| Crystal | Space group | System | Method | Remark | Result |
|---|---|---|---|---|---|
| B–Y pair (neutral atoms, isolated) | - | lowest-lying electronic state obtained | scalar-relativistic r²SCAN | - | HOMO level at 0.125 Å separation -4.12 eV; HOMO level at 0.15 Å separation -4.10 eV; HOMO level at 0.2 Å separation -4.11 eV; HOMO level at 0.25 Å separation -4.10 eV; HOMO level at 0.3 Å separation -3.75 eV; HOMO level at 0.35 Å separation -2.98 eV |
| a-Al2O3 with an OH site density of 7.2 sites/nm² | - | reaction C2H5* + H2 → C2H6 + H* at a full inhibitor layer of iodoethane (bound by EtI + H* → C2H5* + HI; 4.5 per nm²), surface cell area 1.11 nm² | r²SCAN+rVV10 | one patch of a glass that a learned potential made; the slab has a lower form | lower bound for the imaginary normal-mode frequency of the first-order saddle point 943 cm⁻¹ |
| CHCCHCC* dissociation to CCCHCC* + H* on the CoAl(110) surface exposing both Al and Co | - | - | r²SCAN+rVV10//rev-vdW-DF2 | the same calculation in rev-vdW-DF2 missed its lab check; the slab's lower magnetic state isn't used | transition-state energy relative to the adsorbed reactant 1.13 eV |
| a-InGaZnO4 (low density, 4.75 g/cc) | - | O atom (bonded to 2 Ga; to 1 In and 2 Ga without the defect; 3.52 Å from the defect) at an O vacancy (charge 0; the missing O was bonded to 2 In and 1 Ga; nearest metals Ga at 1.9 Å, In at 1.9 Å, In at 2.4 Å, Zn at 3.3 Å and Zn at 3.4 Å) | r²SCAN | such values missed their lab check; a learned potential made the glass; the structure isn't a minimum in HSE06 | oxygen-17 quadrupolar coupling C_Q -4.49 MHz; EFG asymmetry parameter η 0.77 |
| amorphous mixed oxide of indium, gallium and zinc in the atomic proportions 5:1:3 | - | Zn atom (bonded to 4 O at 1.94 to 2.07 Å), quenched sample no. 4, free of defects | LAK on r²SCAN geometries | such values missed their lab check; a learned potential made the glass | ⁶⁷Zn quadrupole coupling C_Q (eQV_zz/h) 19.5 MHz |
| rutile GeO2 | P42/mnm | Si on Ge's site, neutral, 1e20 defects/cm³ | r²SCAN + T-matrix and Boltzmann transport | this method missed its lab check | average defect scattering rate of 1.5 THz phonons from mass contrast alone 0.056 ns⁻¹; average defect scattering rate of 2 THz phonons from mass contrast alone 0.17 ns⁻¹; average defect scattering rate of 3 THz phonons from mass contrast alone 0.90 ns⁻¹; average defect scattering rate of 4 THz phonons from mass contrast alone 3.6 ns⁻¹; average defect scattering rate of 6 THz phonons from mass contrast alone 26 ns⁻¹; average defect scattering rate of 8 THz phonons from mass contrast alone 52 ns⁻¹ |
| freestanding corundum-type Ga2O3 (α phase, R-3c) nanosheet with (0001) faces and a thickness of 6 cation layers | - | Miller indices referred to a 5.0 × 5.0 × 13.4 Å cell, clean surface | r²SCAN+rVV10 | not checked against measurements | average bond distance in metal layer 1 counting inward from the surface (mean of top and bottom) 1.891 Å; average bond distance in metal layer 2 counting inward from the surface (mean of top and bottom) 1.988 Å; average bond distance in metal layer 3 counting inward from the surface (mean of top and bottom) 1.987 Å |
| wet-etch step in which HF and H3O⁺ in water jointly break the In-O bond of the In2O3 cluster model InF2(H2O)-OIn(OH)2(H2O) | - | 3 additional explicit water molecules, 1 M preassociated etchant, incoming ligand binds to the metal first | ωB97M-V/SMD//B3LYP-D4 | this method missed its lab check; includes the metal's uptake of water; the metal may hold too few waters; forms with a further bridge, which can be much lower, were left out | electronic energy change on forming the reactant complex from the isolated reactants -234.4 kJ/mol; electronic energy of TS1 (In–F bond formation) relative to the isolated reactants -208.9 kJ/mol; E_el(intermediate) − E_el(separated reactants) with the bond intact and a new non-H2O ligand on the metal -245.7 kJ/mol; electronic energy of the second transition state (In–O bond breaking) with respect to the isolated reactants -194.5 kJ/mol; electronic energy of the product complex relative to the isolated reactants -188.7 kJ/mol |